DFT results

With DFT (r2SCAN), we obtain for LiRhO3 (space group R3c) a net moment of 0.40 μB per atom.

With r2SCAN+rVV10, we obtain for tetragonal LaOs2GeSi (space group P4/nmm, #129) a net moment of 0.00 μB per atom.

Calculations on hexagonal Li10N3Br (space group P-6m2, #187) with hybrid DFT (HSE06) yield a net moment of 0.00 μB per atom.

With DFT-PBEsol, we obtain for Zr2Hg (space group I4/mmm) a net moment of 0.00 μB per atom.

With DFT-PBEsol, we obtain for SrBi2Sb (space group P4/mmm) a net moment of 0.00 μB per atom.

Calculations on tetragonal Li2Cd2Sn (space group P4/mbm, #127) with DFT-PBEsol yield a net moment of 0.00 μB per atom.

Calculations on trigonal Ba2MgMoN4 (space group P3121, #152) with DFT (r2SCAN) yield a net moment of 0.00 μB per atom.

With r2SCAN+rVV10, we obtain for tetragonal LaBiO2Te (space group P4/nmm, #129) a net moment of 0.00 μB per atom.

Calculations on cubic LiCu3N (space group Pm-3m, #221) with DFT (r2SCAN) yield a net moment of 0.00 μB per atom.

Calculations on tetragonal plutonium tetrachloride (space group I41/amd, #141) with r2SCAN+rVV10 yield a net moment of 0.80 μB per atom.

Calculations on MgInF3 (space group Pm-3m) with DFT (r2SCAN) yield a net moment of 0.00 μB per atom.

With r2SCAN+rVV10, we obtain for RbF (space group Pm-3m) a net moment of 0.00 μB per atom.

With rev-vdW-DF2, we obtain for NbMoTe4 (space group Pm) a net moment of 0.00 μB per atom.

Calculations on trigonal SbSeS (space group P3m1, #156) with DFT-PBEsol yield a net moment of 0.00 μB per atom.

Calculations on cubic Pb2MgReO6 (space group Fm-3m, #225) with DFT (r2SCAN) yield a net moment of 0.10 μB per atom.

Calculations on monoclinic mercury tungstate (space group C2/c, #15) with r2SCAN+D4 yield a net moment of 0.00 μB per atom.